According to MS1, monoclinic MgZnCd₅Te₇ (Cm) (at 2 gigapascals) has a calculated band gap of 1.31 eV.